Simulation summary

FeCmO3 in R3c, rhombohedral was studied in r²SCAN+U, where its modulus of rigidity (G) equals 76 GPa and its E-modulus equals 196 GPa.
L12 MnPt3 in Pm-3m was studied in r²SCAN, where its modulus of rigidity (G) equals 93 GPa and its E-modulus equals 247 GPa.
Mg2FeV4O20P4H2 in P-1, triclinic was studied in r²SCAN+U, where its modulus of rigidity (G) equals 69 GPa and its E-modulus equals 177 GPa.
AlTaOs2 in P-3m1, trigonal was studied in r²SCAN, where its modulus of rigidity (G) equals 156 GPa and its E-modulus equals 396 GPa.
K2P7I11 in P1, triclinic was studied in r²SCAN+rVV10, where its modulus of rigidity (G) equals 4 GPa and its E-modulus equals 9 GPa.
Within r²SCAN+U+rVV10, FeI3 in Fd-3m, cubic is found to have a modulus of rigidity (G) of 12 GPa and an E-modulus of 30 GPa.
Within r²SCAN+U+rVV10, VI2 in Pnnm, orthorhombic is found to have a modulus of rigidity (G) of 21 GPa and an E-modulus of 53 GPa.
AuCu5Li6As2OCl2 in P4/mmm, tetragonal was studied in r²SCAN, where its modulus of rigidity (G) equals 25.5 GPa and its E-modulus equals 65.9 GPa.
TiCo8 in I4/mmm was studied in r²SCAN, where its modulus of rigidity (G) equals 86 GPa and its E-modulus equals 225 GPa.
HgCu3S8 in R-3, rhombohedral was studied in r²SCAN+rVV10, where its modulus of rigidity (G) equals 32 GPa and its E-modulus equals 86 GPa.
Within r²SCAN+U, SrLaMnRhO6 in R3 is found to have a modulus of rigidity (G) of 57 GPa and an E-modulus of 154 GPa.
Within r²SCAN, TiLi8P4 in P42mc, tetragonal is found to have a modulus of rigidity (G) of 36 GPa and an E-modulus of 86 GPa.
Within r²SCAN+U, Mn2GeWO6 in R3, rhombohedral is found to have a modulus of rigidity (G) of 42 GPa and an E-modulus of 118 GPa.
SnGeSeS in P21/m, monoclinic was studied in r²SCAN+rVV10, where its modulus of rigidity (G) equals 20 GPa and its E-modulus equals 48 GPa.
Zr3CsF13 in R-3m, rhombohedral was studied in r²SCAN+rVV10, where its modulus of rigidity (G) equals 24 GPa and its E-modulus equals 62 GPa.
Co5Pd8S14 in C222 was studied in r²SCAN, where its modulus of rigidity (G) equals 20 GPa and its E-modulus equals 55 GPa.